First-principles data

We ran r²SCAN on CrNi12Ga3 (P4/mmm) and found that its magnetisation is 0.049 T and its spin polarisation at Fermi level is -72 %. We ran r²SCAN on Ni3 Rh2 Ti4 (No. 12) and found that its magnetisation is 0.095 T and its spin polarisation at Fermi level is 26 %. When Fe2 O7 P1 V1 (No. 8) is calculated with r²SCAN+U, the magnetisation is 0.73 T. We ran r²SCAN on Am1 B4 Ga3 O12 (No. 5) and found that its magnetisation is 0.36 T. When Co6 Nb3 Ta4 (No. 166) is calculated with r²SCAN, the magnetisation is 0.068 T and the spin polarisation at Fermi level is -6 %. When Eu1 Mo1 O6 Ra2 (No. 225) is calculated with r²SCAN, the magnetisation is 0.51 T and the spin polarisation at Fermi level is 100 %. When Cs3 F8 Re1 (No. 186) is calculated with r²SCAN, the magnetisation is 0.097 T. We ran r²SCAN on O7 Pt2 Zn2 (No. 227) and found that its magnetisation is 0.17 T and its spin polarisation at Fermi level is -61 %.